Calculated properties

[PBE0-D3(BJ)//ωB97X-D3(BJ)] gas-phase dissociative ionization e⁻ + SiMe3Br → SiMe3 + Br⁺ + 2 e⁻ (remark: not checked against measurements): thermochemical threshold energy at 0 K = 16.00 eV